First-principles data

[r2SCAN+rVV10] a single Mo adatom on W(110) with Al in a quarter of its top layer (remark: the added element's arrangement is assumed): distance to the nearest W atom (at its lowest site) = 2.45 Å, height above the clean surface's outermost atom (at its lowest site) = 1.62 Å, Bader charge (at its lowest site) = -0.25 e, magnitude of its Hirshfeld spin moment (at its lowest site) = 0.00 μB